| crystal | space group | system | theory | result |
|---|---|---|---|---|
| zinc-blende AlAs | - | Al vacancy defect neighboring a Te substitutional on As, charge -2, atom: As with 3 Al at 2.40 to 2.41 Å, 2.3 Å from the defect | r2SCAN | ground-state Bader charge of As -1.81 e; change in As Bader charge relative to the perfect crystal 0.18 e |
| hexagonal Os | P6_3/mmc | As solute atom at an Os lattice site near the I2 SF on (0001) | r2SCAN | Q_Bader(As), site nearest the fault plane -0.03 e; dNN(As), site closest to fault plane 2.717 angstrom; QTAIM charge of As at a site remote from the fault 0.02 e; distance between As and its closest neighboring atom, far from the fault 2.69 angstrom; relaxation volume at a bulk-like site far from the fault plane 1.2 Å3 |
| zinc-blende GaAs | - | Be substitutional on Ga neighboring antisite As on the Ga sublattice, charge +1 | r2SCAN | Bader charge of one As atom 1.4 Å from the defect center -0.60 e; Bader charge of one As atom 2.0 Å from the defect center 0.06 e; ⟨q_Bader⟩ over 2 As atoms at 3.0 Å from the defect centre -0.92 e; ⟨q_Bader⟩ over 2 As atoms at 3.2 Å from the defect centre -0.43 e; ⟨q_Bader⟩ over 2 Ga atoms at 3.4 Å from the defect centre 0.66 e; Bader charge of one As atom 4.0 Å from the defect center -0.91 e |